Computed values

r2SCAN meta-GGA gives the complex formed by molybdenum substituting for indium and a missing indium atom in bixbyite diindium trioxide (In sites: CN = 6 to O, d_avg = 2.19 Å, and CN = 6 to O, d_avg = 2.19 Å, M = 1 μB (q = +3), 0 μB (q = +2)) (remark: one charge is never the lowest (negative U); a lower electronic state was found; the host also self-traps holes; from an extrapolated curve; such barriers missed their lab check, and real ones can be far lower) a classical capture barrier from the configuration-coordinate curves (hole capture at charge +2) of 0.07 eV and a Marcus capture barrier (hole capture at charge +2) of 0.07 eV.

PBE0-D3(BJ) on r2SCAN+rVV10 geometries gives the reaction Al-N + H2S → Al-SH + H-N of one molecule with one Al-N bond in amorphous AlN (at one 1.9 Å bond picked as typical, with the attacked Al bonded to 4 N, and the leaving N to 4 Al at angles of 112°, 116° and 121° to the bond) (remark: a learned potential made the glass; the molecule falls apart with no barrier; the attacked bond doesn't fully break) a calculated gap of the cell at Γ (in the product) of 3.60 eV.

r2SCAN+rVV10 predicts that SiH2(NEt2)2 adsorbed on bare InP(110) (associative (non-dissociative) adsorption at 0.51 nm⁻²) (remark: this method missed its lab check) has an adsorption energy (negative if bound) of -1.23 eV.

r2SCAN meta-GGA gives interstitial oxygen in zirconium disilicide (ZrSi₂) (space group Cmcm) (in 1 bar H₂O + 1 bar H₂, provided no compound precipitates) (remark: not checked against measurements) a log10 of the solubility in O atoms per host atom (100 °C) of -13.7, a log10 of the solubility in O atoms per host atom (400 °C) of -8.6 and a log10 of the solubility in O atoms per host atom (800 °C) of -6.1.

HSEsol predicts that the aluminum–vacancy pair in diamond cubic elemental silicon (space group Fd3̄m) (lowest-energy configuration for each charge state) (remark: the spin is unsure) has a relaxation volume (charge -1, Fermi level at the valence band top) of -21.7 Å³, a relaxation volume (charge -1, Fermi level at the conduction band bottom) of -19.0 Å³, a slope of the formation energy with tensile biaxial strain in the (001) plane (charge -1, Fermi level at the valence band top) of 169 meV/%, a slope of the formation energy with tensile strain under uniaxial stress along [110] (charge -1, Fermi level at the valence band top, minimum over orientations) of 18 meV/% and a slope of the formation energy with tensile strain under uniaxial stress along [110] (charge -1, Fermi level at the valence band top, maximum over orientations) of 139 meV/%.

r2SCAN meta-GGA gives substitutional As on a Si site at the C54 TiSi₂(001)/N-terminated wurtzite AlN(0001̄) coincidence interface (solute density one per 0.79 nm², 4:9 coincidence cell, 0.1° rotation, AlN strained by 2.5% and 1.9%, cell setting with a shortest and c longest) (remark: this method missed its lab check; an idealized interface, with no sites tried inside the AlN; the conductor would break within itself first; the fracture surfaces are metastable) a Rice-Wang change in the work of separation per solute atom (negative if embrittling) (solute on the TiSi2 fracture surface) of -1.02 eV and a change in the work of separation per area (solute on the TiSi2 fracture surface) of -0.21 J/m².

rev-vdW-DF2//r2SCAN+rVV10 predicts that the etch step (*Ge)2(*SiCl)GeCl → (*Ge)2GeCl2 + *Si (Cl moving from its neighbour; once the site has reacted with 1 Cl2) on clean Si₀.₅Ge₀.₅(100)-p(2×2) with buckled dimers (1.22 nm² surface cell) (remark: not checked against measurements; one random arrangement of the alloy; other bonds change too; the product isn't quite the equation's) has a reaction energy of 0.28 eV.

r2SCAN ΔSCF on r2SCAN+rVV10 geometries gives a surface O atom (bonded to 3 W, and to Hf of the adsorbate; 0.1 Å above the adsorbate-free surface's top heavy atom; one of 2 alike) beside reacted HfCl4 (split into Cl3Hf (on O and W) and Cl (on W)) on 0.5 ML O(3-fold hollow)/W(110)-(2×1) (surface concentration Γ = 0.88 nm⁻²) (remark: its lab check passed, but had no case like this; other products may be lower) a core-level O 1s binding energy (from the Fermi level, calibrated to one measured line) of 531.14 eV.

PBEsol on rescaled r2SCAN geometries predicts that a free-standing 1.3 nm thick (0001) film of TaN (space group P-6m2) (9 atomic layers, both faces Ta-terminated, with 6.7 N atoms/nm² adsorbed in an ordered layer on the top face, 300 K, current along [11-20]) (remark: not checked against measurements; a slightly lower magnetic state may exist) has a ballistic conductance per width (Fermi level shifted by -0.2 eV) of 9.21 G₀/nm, a ballistic conductance per width (Fermi level shifted by -0.1 eV) of 8.83 G₀/nm, a ballistic conductance per width (Fermi level shifted by +0.1 eV) of 7.04 G₀/nm and a ballistic conductance per width (Fermi level shifted by +0.2 eV) of 6.69 G₀/nm.

HSE06 hybrid DFT gives the complex formed by beryllium substituting for gallium and zirconium substituting for gallium in beta-gallium sesquioxide (charge +1, spin 1/2, on the Ga site with 4 O at a mean 1.84 Å and the Ga site with 6 O at a mean 2.00 Å, about C1 symmetry, nucleus: O with 1 Be at 1.87 Å and 2 Ga at 2.11 Å, with the most spin) a principal ¹⁷O hyperfine value (smallest in size) of 80.0 MHz, a principal ¹⁷O hyperfine value (middle in size) of 81.1 MHz, a principal ¹⁷O hyperfine value (largest in size) of -319 MHz and a core-polarization part of the isotropic ¹⁷O hyperfine coupling of 114 MHz.

PBEsol on r2SCAN geometries predicts that Co migration by the vacancy mechanism in RhAl (space group Pm-3m) (on Rh's site, paired with a vacancy of Rh, rich limits set by the pure elements or spontaneous vacancies, ignoring other compounds) (remark: the same calculation in r2SCAN missed its lab check; an upper bound; diffusion in real samples may be far faster) has an activation energy of diffusion with equilibrium vacancies (Rh-rich) of 5.43 eV and an activation energy of diffusion with equilibrium vacancies (Al-rich) of 3.49 eV.

r2SCAN+rVV10 predicts that antipolar Pbca-Hf₀.₅Zr₀.₅O₂ with 6.25% of the host cations replaced by erbium and 1.56% of the oxygen sites left vacant to compensate (in-plane cell vectors of the polar phase's (001) plane scaled by +2% biaxial strain, own orientation of lowest energy, one special quasi-random Hf₁₅Zr₁₅Er₂O₆₃ cell) has an effective coordination number of O of 3.4 and a mean bond length of O of 2.154 Å.